{"compound": "RhSn2", "space_group": "Fm-3m", "method": "LDA (VWN)", "remark": "doubtful", "N(E) within ~0.4 eV of EF [states/eV per atom]": 0.433}
{"compound": "omega-Nb", "space_group": "P6/mmm", "method": "HSE06", "remark": "without LO-TO splitting", "ω_max(Γ) [cm^-1]": 204}
{"compound": "HfV5W2", "space_group": "I4/mmm", "method": "PBEsol", "remark": "without LO-TO splitting", "ω_max(Γ) [cm^-1]": 280}
{"compound": "MgPt2In", "space_group": "Cmcm", "method": "SevenNet-0 (machine-learned potential)", "wavenumber of the lowest-lying optical phonon at the Brillouin zone centre (negative if imaginary) [cm^-1]": 46.64}
{"compound": "Br3Ca4ClO4", "space_group": "Cm", "method": "HSE06+D3(BJ)", "calculated energy gap [eV]": 4.89}
{"compound": "S2Sc3", "space_group": "R-3m", "method": "PET-OMat-S (machine-learned potential)", "mean atomic volume [Å^3/atom]": 19.7}
{"compound": "LiAgIn2Se2S2", "space_group": "C2", "method": "HSE12s", "calculated energy gap [eV]": 2.17}
{"compound": "MoNiO3", "space_group": "R-3", "system": "ε_biax = +2% in the (0001) plane", "method": "v2-sregTM", "net magnetic moment μ [μB per atom]": 0.20}
{"compound": "CGeSi10", "space_group": "P3m1", "system": "+1.5% biaxial (11-20) strain at constant perpendicular cell length", "method": "GFN1-xTB (tight binding)", "strain energy Es [meV per atom]": 4.516, "average of the two in-plane principal stresses (tension taken as positive) [GPa]": 1.996}
{"compound": "BrClN", "space_group": "P-1", "system": "ε_biax = +0.8% in the (100) plane", "method": "rVV10", "strain energy Es [meV per atom]": 0.162, "average of the two in-plane principal stresses (tension taken as positive) [GPa]": 0.119}
{"compound": "AsNbRu", "space_group": "F-43m", "method": "r2SCAN", "mass density [g/cc]": 8.536, "mean nearest-neighbor separation [Å]": 2.571, "lattice parameter a [Å]": 5.937, "mean distance d_avg of the 4 nearest atoms from the As site [Å]": 2.571}
{"compound": "BeMg2Te5Zn2", "space_group": "R3m", "system": "uniaxially strained by +1.2% along [1-100]", "method": "HSE06", "calculated energy gap [eV]": 2.59}